Computed values

α-cristobalite SiO2(101) with 4.9 Si-H per nm², surface O atom (bonded to 2 Si; 0.4 Å below the surface's top heavy atom; one of 16 alike)
functional: r²SCAN ΔSCF on r²SCAN+rVV10 geometries
remark: its lab check passed, but had no case like this
O 1s ionization potential (IP, relative to vacuum, aligned to one experimental line): 537.79 eV
O 1s CLS relative to the substrate component: 0.06 eV
O 1s CLS in the initial-state approximation, relative to the substrate peak: 0.00 eV
core-hole screening contribution to the O 1s BE shift relative to the substrate signal: 0.06 eV

surface-hydroxylated m-HfO2(-111) (2.3 OH_t and 2.3 OH_br per nm²), surface O atom (bonded to 3 Hf, and to Hf of the adsorbate; 1.0 Å below the adsorbate-free surface's top heavy atom) beside the adsorbed product of the step (O)2Hf(NEtMe)2* + H2O → (O)2Hf(NEtMe)(OH)* + HNEtMe (earlier: Hf(NEtMe)4 binds at O-H and loses NEtMe as HNEtMe, then the grafted group loses NEtMe as HNEtMe to another O-H), areal coverage of 0.76 per square nanometer
functional: HSE06 ΔSCF on r²SCAN+rVV10 geometries
remark: its lab check passed, but had no case like this; the product may have lower forms
O 1s core-electron binding energy (CEBE) from the adsorbate-free substrate's vacuum level on a scale anchored to one measured line: 535.39 eV
O 1s CLS relative to the substrate component: 0.19 eV

chlorinated α-Al2O3(0001), with 5.1 terminal Cl and 5.1 bridging OH per nm², surface O atom (bonded to H and 3 Al; 2.6 Å below the surface's top heavy atom; one of 7 alike)
functional: PBEsol ΔSCF on r²SCAN+rVV10 geometries
remark: its lab check passed, but had no case like this
O 1s ionization potential (IP, relative to vacuum, aligned to one experimental line): 540.35 eV
O 1s CLS relative to the substrate component: 2.31 eV